Te (Pnnm) by r2SCAN+rVV10 => volume-normalised absorption cross-section of a small spherical particle in water over 400–700 nm 9.7 μm²/μm³, volume-normalised absorption cross-section of a small spherical particle in water over 700–1350 nm 3.0 μm²/μm³
orthorhombic ordered Sc3.5In1.5N (Cmmm) by r²SCAN => Fermi-level density of states 0.47 per eV per atom